titanium ruthenium antimonide (Ti$_{2}$Ru$_{3}$Sb$_{2}$) (R3m)
functional: PBEsol
calculated max. energy gap near E$_{F}$: 0.323 eV
calculated E$_{LUMO}$ − E$_{HOMO}$: 0.323 eV

La2Y3LuO9 (P3m1), neutral Li interstitial, 45-atom cell
functional: HSE06
remark: doubtful: the moment doesn't fit the electron count, so bands are partly filled on this k-mesh
calculated max. energy gap near E$_{F}$: 4.549 eV
calculated E$_{LUMO}$ − E$_{HOMO}$: 0.000 eV
total magnetization of the cell: 0.500 Bohr magnetons
largest on-site spin moment: 0.041 Bohr magnetons

K4H3F (Pm-3m), Cl substituting for F, 1 in 4
functional: HSE06
calculated max. energy gap near E$_{F}$: 4.537 eV
calculated E$_{LUMO}$ − E$_{HOMO}$: 4.537 eV

monoclinic europium diiodide, S-for-I substitution (4-fold site), sublattice concentration 1/16
functional: PBEsol
calculated max. energy gap near E$_{F}$: 1.278 eV
calculated E$_{LUMO}$ − E$_{HOMO}$: 0.000 eV